O6 Sn1 Sr2 Ti1 [I4/m], under uniaxial strain of +3% in the [110] direction, other dimensions fixed by SevenNet-0 (machine-learned potential) -> total energy per atom referenced to zero strain 8.723 meV/atom, σ_uniaxial (tensile > 0) 6.905 GPa